DFT results

With PET-OMat-S (machine-learned potential), we obtain for Sr9PN5 (Cm) a Voigt–Reuss–Hill shear modulus of 17.73 GPa, an E_VRH of 46.23 GPa, a maximum phonon frequency at Γ (simulation cell) of 447.7 cm-1, a mixing energy relative to Sr3N2 and Sr3P2 in the C2/m structure of 21.12 meV/atom, a Poisson's ratio (Voigt–Reuss–Hill average) of 0.304 and a polycrystalline P-wave velocity of 3.916 km s⁻¹.
Calculations on LiLa2NbO6 (R3) with evGW@r²SCAN yield a calculated lowest direct band-gap energy E_dir of 6.439 eV.
With SevenNet-0 (machine-learned potential), we obtain for Ni10PtFe (C2/m, monoclinic) (uniaxial ε_[010] = -2.4%, ε_⊥ = 0) (remark: without LO-TO splitting) a highest optical phonon frequency at Γ of 310 cm-1.
With rSCAN, we obtain for half-Heusler IrNbGe a ΔE_f of -0.72 eV per atom.
Calculations on stannite InMn2CuSe4 (-2.25% (001) biaxial strain, out-of-plane dimension fixed) with LDA yield a calculated lowest direct band-gap energy E_dir of 0.796 eV.
Calculations on NiB (nickel monoboride) (Cmcm, orthorhombic) (+2.25% [100]/[010] shear strain) with HSE06 yield an average DOS within approximately ±0.2 eV of the Fermi level of 0.191 states/eV per atom, a mean Fermi velocity ⟨v_F⟩ of 6.683 10⁵ m/s, a total energy per atom referenced to zero strain of 1.828 meV/atom and a τ_shear of 3.282 GPa.
Calculations on ordered In0.875Al0.125N (P3m1, trigonal) with PBEsol (remark: without LO-TO splitting) yield a highest optical phonon frequency at Γ of 727 cm-1.
With HSE06, we obtain for MgZnAl (F-43m) a calculated E_g of 0.00 eV.
With r2SCAN, we obtain for ZrSe2 (zirconium diselenide) (Pbca, orthorhombic) a ρ of 5.942 g cm⁻³, a nearest-neighbor distance averaged over all atoms of 2.661 Å, a lattice constant a of 6.491 Å, a b-axis length of 12.70 Å, a unit-cell parameter c of 6.761 Å and an average distance from the Zr site to its 7 nearest neighbors of 2.764 Å. Experimentally, ZrSe2 (hexagonal, P-3m1) has a density of 5.48 g/cm³.
With r2SCAN, we obtain for TlKHgTe (F-43m) an average volume per atom of 34.0 Å3/atom.
Calculations on Ag2IrTi (P4/mmm, tetragonal) with PET-OMat-S (machine-learned potential) yield a bulk modulus B of 148 GPa.
Calculations on GeSi2 (I41/amd) (+2.4% biaxial strain in the (001) plane) with PBEsol yield an average volume per atom of 21.4 Å3/atom.
With r2SCAN, we obtain for LuLaSbTe (R3m, rhombohedral) an average DOS within approximately ±0.2 eV of the Fermi level of 0.409 states/eV per atom, a mean Fermi velocity ⟨v_F⟩ of 6.322 10⁵ m/s, an orientationally averaged unscreened plasma frequency of 4.081 eV, an in-plane Drude plasma frequency of 4.003 eV, a free-carrier plasma energy in the c direction of 4.233 eV and a direction-averaged resistivity scaling figure of merit (ρ_0λ) of 20.79 10⁻¹⁶ Ω m².
Calculations on InAl2GaSb4 (I-4) with r2SCAN yield a hole effective mass (harmonic mean over directions) of 0.136 m₀, a maximum phonon frequency at Γ (simulation cell) of 320.7 cm-1 and a mixing energy relative to InAl3Sb4 and InGa3Sb4 in the I-42m structure of 2.709 meV/atom.
With r2SCAN, we obtain for Ti2AlSi (P4/mmm) an average volume per atom of 15.0 Å3/atom.
Calculations on Zn2Rh3Mo (P4/mmm, tetragonal) with r2SCAN yield a lattice constant a of 2.846 Å, a unit-cell parameter c of 10.15 Å, a ρ of 10.81 g cm⁻³ and a nearest-neighbor distance averaged over all atoms of 2.610 Å.